DFT results

Crystal	Space group	Functional	Remark	Result	experiment
ordered Ge₁.₅Sn₁.₅N₄	#174	PET-OMat-S (machine-learned potential)	-	C44 40.91 GPa; Poisson's ratio from the Hill-averaged bulk and shear moduli 0.273; Vickers hardness predicted by an empirical model 7.516 GPa; isotropic aggregate V_P 5.360 km s⁻¹; v_t (polycrystal) 2.995 km s⁻¹; Debye temperature derived from elastic moduli 405.5 K	-
Ga₄SSe₂Te	#156	SevenNet-l3i5+D3(BJ) (machine-learned potential)	-	C44 5.33 GPa	-
AgInLi₂	#225	LDA	-	C44 53.59 GPa; Poisson's ratio from the Hill-averaged bulk and shear moduli 0.283	-
Br₃CuPRb₄	#187	PET-OMat-S (machine-learned potential)	-	C44 4.38 GPa	-
Cu₅Ni₂	#166	SevenNet-0 (machine-learned potential)	-	C44 35.97 GPa; Poisson's ratio from the Hill-averaged bulk and shear moduli 0.374; isotropic aggregate V_P 4.796 km s⁻¹; v_t (polycrystal) 2.150 km s⁻¹; Debye temperature derived from elastic moduli 321.0 K	-
HfSiC2	P63mc	PET-OMAD-S (machine-learned potential)	-	C44 28.71 GPa; Poisson's ratio from the Hill-averaged bulk and shear moduli 0.347; isotropic aggregate V_P 5.722 km s⁻¹; v_t (polycrystal) 2.769 km s⁻¹; Debye temperature derived from elastic moduli 393.5 K	-
bcc Mo	-	LDA	-	C44 108.1 GPa; Poisson's ratio from the Hill-averaged bulk and shear moduli 0.313; isotropic aggregate V_P 6.707 km s⁻¹; v_t (polycrystal) 3.500 km s⁻¹; Debye temperature derived from elastic moduli 471.7 K	C44 = 109 GPa (bcc, single crystal), Poisson's ratio = 0.31 (bcc, 298 K), longitudinal speed of sound = 6475 m/s (293 K), transverse speed of sound = 3497 m/s (bcc, polycrystal), Debye temperature = 450 K (calorimetric, low-temperature limit)
Cl₂MnNa₄Te₂	#139	SevenNet-l3i5 (machine-learned potential)	not the ground state	C44 7.20 GPa	-
MgPd	#123	PET-OMAD-S (machine-learned potential)	-	C44 65.43 GPa; Poisson's ratio from the Hill-averaged bulk and shear moduli 0.331; isotropic aggregate V_P 4.616 km s⁻¹; v_t (polycrystal) 2.321 km s⁻¹; Debye temperature derived from elastic moduli 310.5 K	-
ordered Mg₀.₂Zn₀.₈O	#160	rigid-ion Morse (force field)	-	C44 31.44 GPa	-
ordered LiCl₀.₅Br₀.₅	#166	SevenNet-0 (machine-learned potential)	-	C44 14.24 GPa; Poisson's ratio from the Hill-averaged bulk and shear moduli 0.261; isotropic aggregate V_P 4.141 km s⁻¹; v_t (polycrystal) 2.356 km s⁻¹; Debye temperature derived from elastic moduli 293.0 K	-
Cu3CoSb2	P4mm	MACE-MPA-0 (machine-learned potential)	-	C44 41.65 GPa; Poisson's ratio from the Hill-averaged bulk and shear moduli 0.357; isotropic aggregate V_P 4.144 km s⁻¹; v_t (polycrystal) 1.954 km s⁻¹; Debye temperature derived from elastic moduli 262.2 K	-
In3Ga4P7	R3m	PET-OMat-S (machine-learned potential)	-	C44 33.93 GPa	-
Zr10Al3Sn3	P-62m	SevenNet-0 (machine-learned potential)	-	C44 29.51 GPa; Poisson's ratio from the Hill-averaged bulk and shear moduli 0.354; isotropic aggregate V_P 4.670 km s⁻¹; v_t (polycrystal) 2.220 km s⁻¹; Debye temperature derived from elastic moduli 264.6 K	-
RhCuAl2	P4/mmm	MACE-MPA-0 (machine-learned potential)	-	C44 91.28 GPa; Poisson's ratio from the Hill-averaged bulk and shear moduli 0.312; isotropic aggregate V_P 5.877 km s⁻¹; v_t (polycrystal) 3.070 km s⁻¹; Debye temperature derived from elastic moduli 431.6 K	-
IrNiRu₂	#156	PET-OMat-S (machine-learned potential)	-	C44 98.70 GPa; Poisson's ratio from the Hill-averaged bulk and shear moduli 0.293; isotropic aggregate V_P 5.633 km s⁻¹; v_t (polycrystal) 3.048 km s⁻¹; Debye temperature derived from elastic moduli 426.8 K	-
ordered CdS₀.₇₅Te₀.₂₅	#156	PBEsol	-	C44 12.66 GPa; Poisson's ratio from the Hill-averaged bulk and shear moduli 0.372; isotropic aggregate V_P 3.796 km s⁻¹; v_t (polycrystal) 1.716 km s⁻¹; Debye temperature derived from elastic moduli 192.1 K	-
CdHgSe₃Zn	#156	MACE-MPA-0 (machine-learned potential)	-	C44 12.49 GPa; Poisson's ratio from the Hill-averaged bulk and shear moduli 0.348; isotropic aggregate V_P 3.229 km s⁻¹; v_t (polycrystal) 1.558 km s⁻¹; Debye temperature derived from elastic moduli 171.3 K	-
K₄P₂Sn	#166	PET-OMat-S (machine-learned potential)	-	C44 7.39 GPa; Poisson's ratio from the Hill-averaged bulk and shear moduli 0.259; isotropic aggregate V_P 3.286 km s⁻¹; v_t (polycrystal) 1.875 km s⁻¹; Debye temperature derived from elastic moduli 184.4 K	-
AuSbSe₂	#160	MACE-MPA-0 (machine-learned potential)	-	C44 3.92 GPa; Poisson's ratio from the Hill-averaged bulk and shear moduli 0.300; isotropic aggregate V_P 1.831 km s⁻¹; v_t (polycrystal) 0.978 km s⁻¹; Debye temperature derived from elastic moduli 108.5 K	-
Ag3Bi2SbTe6	P-3m1	SevenNet-l3i5 (machine-learned potential)	-	C44 20.20 GPa; Poisson's ratio from the Hill-averaged bulk and shear moduli 0.340; isotropic aggregate V_P 3.034 km s⁻¹; v_t (polycrystal) 1.493 km s⁻¹; Debye temperature derived from elastic moduli 161.4 K	-
Fe₃PdPt₃	#146	EAM (force field)	-	C44 47.63 GPa; Poisson's ratio from the Hill-averaged bulk and shear moduli 0.387; isotropic aggregate V_P 4.373 km s⁻¹; v_t (polycrystal) 1.880 km s⁻¹; Debye temperature derived from elastic moduli 268.4 K	-
2H delafossite CuGaO₂	-	MACE-MPA-0 (machine-learned potential)	-	C44 26.58 GPa; Poisson's ratio from the Hill-averaged bulk and shear moduli 0.329; isotropic aggregate V_P 5.763 km s⁻¹; v_t (polycrystal) 2.912 km s⁻¹; Debye temperature derived from elastic moduli 430.9 K	-
GePtZr	#216	PBEsol	-	C44 78.72 GPa	-